The (100) surface of Ti3GaN4 (Pm-3m, No. 221) was studied in DFT (r2SCAN), where its surface energy per unit area equals 1.13 J/m2.
Within DFT (r2SCAN), the (112) surface of ordered Ta0.5Nb0.5 (Cmmm, No. 65) is found to have a surface energy per unit area of 2.63 J/m2.
Within r²SCAN+rVV10, the (010) surface of Bi4Ba8O3 (C2, No. 5) is found to have a surface energy per unit area of 0.54 J/m2.
Within DFT (r2SCAN), the (210) surface of ScNiSn (Pnma) (no spin) is found to have a surface energy per unit area of 1.34 J/m2.
Within r²SCAN+rVV10, the (110) surface of In3SbSe2 (I4/mmm) is found to have a surface energy per unit area of 0.42 J/m2.
Within DFT (r2SCAN), the (015) surface of Sn8Ni7 (P2/m, No. 10) (NSP calculation) is found to have a surface energy per unit area of 1.07 J/m2.
The (112) surface of bismuth oxysulphide (I4/mmm, No. 139) was studied in DFT (r2SCAN), where its surface energy per unit area equals 0.48 J/m2.
The (5-4-13) surface of MnFe8 (R-3) was studied in DFT (r2SCAN), where its surface energy per unit area equals 2.40 J/m2.
The (100) surface of CoMnP (Pnma, No. 62) was studied in DFT (r2SCAN), where its surface energy per unit area equals 1.97 J/m2.
Within DFT (r2SCAN), the (20-1) surface of Sn5Se7 (C2/m) is found to have a surface energy per unit area of 0.14 J/m2.
The (013) surface of MnFe5 (Amm2) was studied in DFT (r2SCAN), where its surface energy per unit area equals 2.05 J/m2.
The (110) surface of AlIrTiLi (F-43m, No. 216) was studied in DFT (r2SCAN), where its surface energy per unit area equals 1.90 J/m2.
The (103) surface of SnIn2ZnAs4 (I-42m, No. 121) was studied in DFT (r2SCAN), where its surface energy per unit area equals 0.69 J/m2.
Within DFT (r2SCAN), the (101) surface of Cu3Zr4 (I4/mmm, No. 139) is found to have a surface energy per unit area of 1.91 J/m2.
Within DFT (r2SCAN), the (100) surface of TiZr3Sr4O12 (P4/mmm, No. 123) (remark: perhaps lowered by a distortion) is found to have a surface energy per unit area of 1.13 J/m2.
Within DFT (r2SCAN), the (211) surface of Ir8Ta (I4/mmm, No. 139) is found to have a surface energy per unit area of 2.93 J/m2.